Simulation summary

Compound & Space group & Functional & Result \\
\hline
Cs2SrTiCl6 & Fm-3m & r2SCAN+U+rVV10 & electron density of states mass 2.2 m_e; effective density of conduction states at 300 K 7.9e+19 per cm³; distance to the next conduction band of its spin 0.70 eV; hole mass 14 m_e; hole density of states mass 9.1 m_e; effective density of valence states at 300 K 6.9e+20 per cm³ \\
Ni3VSb2(PO4)6 & R3 & r2SCAN+U & electron density of states mass 2.8 m_e; effective density of conduction states at 300 K 1.2e+20 per cm³; distance to the next conduction band of its spin 0.67 eV; hole mass 32 m_e; hole density of states mass 13 m_e; effective density of valence states at 300 K 1.2e+21 per cm³ \\
Ba7MnB6O18 & No. 148 & r2SCAN+U & electron density of states mass 20 m_e; effective density of conduction states at 300 K 2.3e+21 per cm³; distance to the next conduction band of its spin 0.00 eV; distance to the conduction bottom of the other spin 1.19 eV; hole mass 7.8 m_e; hole density of states mass 11 m_e \\
V3BiBa2O11 & No. 14 & r2SCAN meta-GGA & electron density of states mass 7.6 m_e; effective density of conduction states at 300 K 5.3e+20 per cm³; distance to the next conduction band 0.00 eV; hole mass 9.9 m_e; hole density of states mass 9.1 m_e; effective density of valence states at 300 K 6.8e+20 per cm³ \\
PdMn2Rb3Cl9 & No. 164 & r2SCAN+U+rVV10 & electron density of states mass 2.4 m_e; effective density of conduction states at 300 K 9.5e+19 per cm³; distance to the next conduction band of its spin 0.65 eV; hole mass 7.6 m_e; hole density of states mass 12 m_e; effective density of valence states at 300 K 1.1e+21 per cm³ \\
CeLiK2Cl6 & No. 14 & r2SCAN+U & electron density of states mass 30 m_e; effective density of conduction states at 300 K 4.1e+21 per cm³; distance to the next conduction band of its spin 0.00 eV; distance to the conduction bottom of the other spin 0.84 eV; hole density of states mass 26 m_e; effective density of valence states at 300 K 3.4e+21 per cm³ \\
VTiMg14O16 & No. 123 & r2SCAN+U & electron density of states mass 0.37 m_e; effective density of conduction states at 300 K 5.7e+18 per cm³; distance to the next conduction band of its spin 0.32 eV; hole mass 34 m_e; hole density of states mass 14 m_e; effective density of valence states at 300 K 1.4e+21 per cm³ \\
Ga3LiK2F12 & No. 166 & r2SCAN meta-GGA & electron density of states mass 0.58 m_e; effective density of conduction states at 300 K 1.1e+19 per cm³; distance to the next conduction band 3.25 eV; hole mass 8.5 m_e; hole density of states mass 16 m_e; effective density of valence states at 300 K 1.6e+21 per cm³ \\
Mn2Cs3Br2Cl5 & No. 139 & r2SCAN+U+rVV10 & electron density of states mass 0.79 m_e; effective density of conduction states at 300 K 1.8e+19 per cm³; distance to the next conduction band of its spin 0.00 eV; hole mass 4.7 m_e; hole density of states mass 6.3 m_e; effective density of valence states at 300 K 4e+20 per cm³ \\
Rb3Co(CN)6 & P21/c & r2SCAN meta-GGA & electron density of states mass 19 m_e; effective density of conduction states at 300 K 2.1e+21 per cm³; distance to the next conduction band 0.00 eV; hole mass 22 m_e; hole density of states mass 19 m_e; effective density of valence states at 300 K 2.1e+21 per cm³ \\
ZrLi2Rb2Te4 & No. 21 & r2SCAN+rVV10 & electron density of states mass 1.8 m_e; effective density of conduction states at 300 K 6e+19 per cm³; distance to the next conduction band 0.07 eV; hole mass 0.70 m_e; hole density of states mass 0.70 m_e; effective density of valence states at 300 K 1.5e+19 per cm³ \\
CaGd2S2F4 & I4/mmm & r2SCAN meta-GGA & electron density of states mass 0.75 m_e; effective density of conduction states at 300 K 1.6e+19 per cm³; distance to the next conduction band of its spin 0.47 eV; hole mass 0.71 m_e; hole density of states mass 2.6 m_e; effective density of valence states at 300 K 1.1e+20 per cm³ \\
guyanaite (CrO2H) & No. 31 & r2SCAN+U & electron density of states mass 1.9 m_e; effective density of conduction states at 300 K 6.5e+19 per cm³; distance to the next conduction band of its spin 0.06 eV; hole mass 4.2 m_e; hole density of states mass 8.4 m_e; effective density of valence states at 300 K 6.1e+20 per cm³ \\
TbSmBr3 & No. 12 & r2SCAN+rVV10 & electron density of states mass 4.7 m_e; effective density of conduction states at 300 K 2.6e+20 per cm³; distance to the next conduction band 0.03 eV; hole mass 2.8 m_e; hole density of states mass 5.5 m_e; effective density of valence states at 300 K 3.3e+20 per cm³ \\
C11H16N4O & P-1 & r2SCAN+rVV10 & electron density of states mass 3.5 m_e; effective density of conduction states at 300 K 1.6e+20 per cm³; distance to the next conduction band 0.02 eV; hole mass 4.1 m_e; hole density of states mass 6.8 m_e; effective density of valence states at 300 K 4.4e+20 per cm³ \\
PdCoO3 & No. 148 & r2SCAN+U & electron density of states mass 7.9 m_e; effective density of conduction states at 300 K 5.5e+20 per cm³; distance to the next conduction band of its spin 0.00 eV; hole mass 6.2 m_e; hole density of states mass 12 m_e; effective density of valence states at 300 K 1e+21 per cm³ \\